Calculated properties

Q: What does binary-encounter-Bethe (BEB) theory on G0W0 levels//ωB97X-D3(BJ) give for gaseous SiHF2 (name: difluorosilyl radical) (remark: not checked against measurements)?
A: The electron energy at the ionization cross section maximum is 95 eV.

Task: estimate the binary-encounter-Bethe (BEB) theory on G0W0 levels//ωB97X-D3(BJ) result for gaseous GaMe2(NCO) (name: (isocyanato)dimethylgallium) (remark: not checked against measurements).
Answer: electron-impact total ionization cross section (TICS) at 100 eV 13.8 Å², electron-impact total ionization cross section (TICS) at 200 eV 11.4 Å², electron-impact total ionization cross section (TICS) at 500 eV 7.08 Å² and electron-impact total ionization cross section (TICS) at 1000 eV 4.43 Å²

Q: What does r2SCAN ΔSCF give for Ba on Hf's site next to N on O's site in monoclinic HfO2 (space group P21/c) (charge +3, on the O site with 3 Hf at 2.04 to 2.14 Å, atom: O with 1 N at 1.26 Å, 2 Hf at 2.21 to 2.66 Å and 1 Ba at 2.50 Å, 1.3 Å from the defect) (remark: such values missed their lab check; less sure, as charge may have moved towards the hole)?
A: The ΔEB(O 1s) relative to the same site in the perfect lattice is 4.53 eV, the ΔEB(O 1s) relative to the perfect-crystal O site average is 4.28 eV and the core-hole screening component of the oxygen 1s XPS chemical shift vs. the same crystallographic site in the defect-free crystal is -0.11 eV.

Task: estimate the HSE06 result for a substitutional silicon dopant next to a substitutional sulfur dopant in diamond-cubic Ge (space group Fd-3m) (at the measured lattice, charge +1, spin 1/2, about Cs symmetry, nucleus: Ge with 4 Ge at 2.42 to 2.44 Å, 2.42 Å from the atom with the most spin).
Answer: site spin magnetisation (Voronoi-cell integration) 0.040 electrons, l = 1 component of the spin population in the atom's PAW sphere 0.008 electrons and integrated d spin density inside the atomic PAW sphere 0.005 electrons

Task: estimate the optB88-vdW//rev-vdW-DF2 result for RhCl3* dissociation to RhCl2* + Cl* on Al/Rh(111) with 11.9 Al atoms/nm² (lateral cell area: 1.01 nm²) (remark: the same calculation in rev-vdW-DF2 missed its lab check on clean surfaces' barriers; the search may have missed a lower arrangement of the layer; no saddle, as the path falls straight to the products; a reactant or product has no intact minimum).
Answer: E_max(proposed path) − E(gas-phase reactant) -2.83 eV

Q: What does HSE06+rVV10 on r2SCAN+rVV10 geometries give for Sc single atom on defective free-standing 1H-MoTe2 monolayer with one missing Mo atom (adatom at its adsorption site, supercell with 62 sheet atoms)?
A: The HOMO energy relative to the vacuum level on the atom's side is -4.63 eV and the E_LUMO vs. vacuum level on the side with the atom is -3.82 eV.

Q: What does RPBE on r2SCAN geometries give for dissolved Be in TaC (space group Fm-3m) (rich limits set by the pure elements or spontaneous vacancies, ignoring other compounds) (remark: not checked against measurements)?
A: The equilibrium interstitial diffusion activation energy Q in the Ta-rich limit, measured from its lowest-energy site is 4.32 eV and the equilibrium interstitial diffusion activation energy Q in the C-rich limit, measured from its lowest-energy site is 4.33 eV.

Task: estimate the r2SCAN with HSE06 band edges result for a platinum interstitial in ordered Ga0.75Al0.25P (space group P-43m) (ordered alloy, at the chemical-potential limit that minimizes the defect formation energy, μ_Pt = -1.29 eV referenced to the element) (remark: a lower state may be missing; the defect may not keep this charge in a larger cell; not checked against measurements).
Answer: defect formation energy ΔHD,q (q = -1, EF = EV) 5.76 eV

Q: What does PBEsol give for polar orthorhombic (Pca21) HfO2 with Ti on 12.5% of the cation sites ((001) film at 0% biaxial strain, one quasi-random Hf28Ti4O64 cell, uniform polarization reversal with the polar and spacer layers swapping roles) (remark: not checked against measurements)?
A: The transition-state energy for polarization switching, relative to the initial polar state is 33.5 meV per formula unit, the energy of the switched state referenced to the as-built state, dopants staying on the same sites is -0.2 meV per formula unit and the Ps along c (ΔP/2) is 54.5 μC/cm2.

Q: What does r2SCAN+rVV10 give for a Ge dangling bond backed by two Si and one Ge near the interface of SiO2 on relaxed Si0.5Ge0.5(001) (0.9 Å into the Si0.5Ge0.5 from interface 1, total charge 0, reaction: Ge-H + H′2 → Ge-H′ + HH′) (remark: one path at one site in one model; HSE06 and r2SCAN have different tops; the same calculation in HSE06 missed its lab check)?
A: The energy barrier from the initial state to the transition state is 3.33 eV and the barrier height for the reverse reaction is 3.33 eV.

Task: estimate the LDA result for perovskite-phase BaZrO3 with 1 bismuth and 1 lithium co-substituted for barium in every 8 formula units (most favorable arrangement found, cell and ions relaxed, space group P4mm, referred to pseudo-cubic axes a ≤ b ≤ c) (remark: the same calculation in r2SCAN+rVV10 missed its lab check; the cell is polar, so this may be a frozen ferroelectric's response).
Answer: ω_soft (E ∥ a) 112 1/cm, soft-mode frequency ωs in the b direction 112 1/cm, soft phonon frequency for polarization along c 78 1/cm, relative contribution of the soft mode to the lattice dielectric constant along a 0.17, soft-mode fraction of the ionic dielectric constant along b 0.17 and fractional soft-mode contribution to ε_ion along c 0.14

Task: estimate the DD-PBE0 on HSE06 geometries result for W on Al's site in wurtzite AlN (space group P63mc) (charge 0, spin 3/2, about Cs symmetry) (remark: the ground state is unsure).
Answer: N↑ − N↓ summed over all Al atoms 0.38 electrons, N↑ − N↓ summed over all N atoms 0.67 electrons and N↑ − N↓ summed over all W atoms 1.95 electrons

Q: What does harmonic transition-state theory on optB88-vdW//rev-vdW-DF2 give for the reaction CHC(O)O* → CC(O)O* + H* on Ir(100) (remark: the same calculation in rev-vdW-DF2 missed its lab check on barriers)?
A: The log10(k1/s⁻¹), forward step, T = 200 °C is 2.9, the log10(k1/s⁻¹), forward step, T = 300 °C is 4.8, the log10(k1/s⁻¹), forward step, T = 400 °C is 6.1 and the common logarithm of the rate constant of the back reaction in s⁻¹ per site, at 300 °C and unit coverages is 6.0.

Task: estimate the r2SCAN result for a Ga atom (bonded to 5 O; 3.72 Å from the defect) at interstitial H (charge -1; as H on metal; nearest metals Ga at 1.7 Å, Ga at 1.9 Å, Ga at 2.7 Å, Ga at 3.3 Å and Ga at 3.4 Å) in amorphous Ga-Zn-O with Ga:Zn = 5:1 (remark: such values missed their lab check; a learned potential made the glass; usually not the lowest form at this charge).
Answer: nuclear quadrupole coupling constant C_Q of ⁷¹Ga -10.4 MHz and asymmetry parameter η of the electric field gradient tensor 0.79

Q: What does HSE06 give for substitutional tantalum on the hafnium site next to substitutional lanthanum on the zirconium site in ordered Hf0.5Zr0.5O2 (space group Pc) (polar orthorhombic phase, Hf and Zr in alternate (001) planes, charge +1, spin 1/2, about C1 symmetry, nucleus: Ta with 7 O at 1.93 to 2.24 Å, part of the defect, 5.12 Å from the atom with the most spin) (remark: transition-metal guests' couplings missed their lab check; a lower, rearranged state exists; the isotropic part lacks core polarization; in a test radical the isotropic part was over 25% off the all-electron value)?
A: The A_dip(¹⁸¹Ta) (A∥ = A_iso + 2A_dip) is 0.13 MHz.

Task: estimate the HSE06 result for substitutional gold on the silicon site in 3C-SiC (space group F-43m) (3C polytype, q = +2, S = 1/2, near-C3v symmetry).
Answer: N↑ − N↓ summed over all Au atoms 0.17 electrons, N↑ − N↓ summed over all C atoms 0.76 electrons and N↑ − N↓ summed over all Si atoms 0.07 electrons

Task: estimate the harmonic transition-state theory on r2SCAN+rVV10//rev-vdW-DF2 result for (CH3)2NNH2* → N(CH3)2* + NH2* on C2H5-precovered Ru(0001) (4.9 C2H5/nm²) (lateral cell area: 1.02 nm²) (remark: the same calculation in rev-vdW-DF2 missed its lab check on clean surfaces' barriers; the layer has a lower arrangement that the search missed; the barrier may be too high, as the path starts above the reactants' lowest state; the search may have missed a lower arrangement of the layer; any barrier to entering the layer is left out; may be too fast, as any rise to the separated fragments isn't counted).
Answer: log10 of the reactive sticking coefficient at 300 °C, neglecting site blocking by the layer -3.2

Q: What does r2SCAN+rVV10 on rev-vdW-DF2 geometries give for an ordered monolayer of the amine C10H6F17N (R-NH2 → RNH2*, R = 1H,1H,2H,2H-perfluorodecyl) on bare Ga2O3(010) in its β phase (remark: this kind of calculation missed its lab check)?
A: The surface density that minimises the energy per molecule, of the two values 1.46 and 2.91 is 1.46 molecules/nm².

Task: estimate the r2SCAN ΔSCF on r2SCAN+rVV10 geometries result for an O atom (in a molecule with no bond to the surface; bonded to H and C; donating an H bond to O) of intact adsorbed 2,2,6,6-tetramethyl-3,5-heptanedione (enol) on β-Si3N4(0001) termination carrying 6.0 NH2 + 6.0 NH per nm² (coverage 0.67 × 10¹⁴ cm⁻²) (remark: not checked against measurements).
Answer: core-level O 1s binding-energy shift (relative to O bonded to H and C in gaseous Hthd) -0.67 eV, initial-state part of the O 1s shift (relative to O bonded to H and C in gaseous Hthd) 0.13 eV and final-state (screening) part of the O 1s shift (relative to O bonded to H and C in gaseous Hthd) -0.80 eV

Task: estimate the r2SCAN+rVV10 result for the band of the rock of CH3 bonded to Si (mixed with the bend of OH bonded to two Al; the highest in wavenumber of 3 such; 3 modes per cell) at the reacting site before the step O-SiMe3* + AlMe3 → O-AlMe2* + SiMe4 (earlier: SiMe3(NMe2) binds at O-H and loses NMe2 as HNMe2) on hydroxylated α-Al2O3(0001) with a bridging OH density of 15.3 nm⁻² (A_cell = 1.4 nm²) (remark: not checked against measurements).
Answer: absolute IR intensity A per cell (E-field perpendicular to the surface) 15 km/mol

Q: What does optB86b-vdW give for a 5-layer MoS2 film with layer sequence AbA BcB CbC AcA CaC (anion sites in capitals, lettered from the bottom) (bottom-up stacking notation, uppercase anions) (remark: not checked against measurements; this method probably binds layers somewhat too strongly)?
A: The interlayer E_bind (per interface) is 25.29 meV/Å².

Q: What does ωB97M-V//ωB97X-D3(BJ) give for the gas-phase protolysis Rh(MeCp)(chd) + HBr → Rh(chd)Br + MeCpH (MeCpH: 1-methylcyclopentadiene, chd: 1,3-cyclohexadiene) (remark: this method missed its lab check on transition metals' reaction enthalpies)?
A: The ΔHr(T = 298 K) is 71.8 kJ mol⁻¹, the ΔrG(100 °C, 1 bar) is 53.4 kJ mol⁻¹, the ΔrG(200 °C, 1 bar) is 48.8 kJ mol⁻¹, the ΔrG(300 °C, 1 bar) is 44.5 kJ mol⁻¹ and the ΔrG(400 °C, 1 bar) is 40.3 kJ mol⁻¹.

Q: What does PBEsol + Landauer transport give for substitutional Mn on Ti sites at the (101) twin boundary in C54 TiSi2 (2.49 solute atoms per nm², with a the shortest axis and c the longest) (remark: the same calculation in r2SCAN missed its lab check on pure metals' clean boundaries; what a magnetic solute adds depends strongly on the functional; the functionals differ on the solute's moment; may not be converged)?
A: The specific resistance for spin-up electrons is 5.08 fΩ m² and the RA of the spin-down channel alone is 3.83 fΩ m².

Task: estimate the B3LYP-D4/C-PCM result for the second transition state in the aqueous cleavage of the Si-O bond of SiH3-OH by acid hydrolysis with H3O⁺ (3 further explicit waters, etchant at 1 mol/L, associative path; at this point: Si-O breaks and H transfer).
Answer: Si–O distance to the leaving group 2.478 Å and magnitude of the imaginary vibrational frequency 469 1/cm